Simulation summary

Formula & Case & Functional & Remark & Infrared intensity per cell for polarization perpendicular to the surface [km/mol] \\
\hline
α-cristobalite SiO$_{2}$(101) surface with 4.9 single silanol groups per nm² & band of the symmetric Si-C stretch of CH3 bonded to Si (mixed with the symmetric Si-O stretch of O bonded to two Si; one mode per cell) at the reacting site before the step O-SiMe3* + WF6 → O-WF5* + SiMe3F (earlier: SiMe3(NMe2) binds at O-H and loses NMe2 as HNMe2), 1.6 nm² supercell & rev-vdW-DF2 & not checked against measurements; less sure, as it couples to atoms that were held & 4.6 \\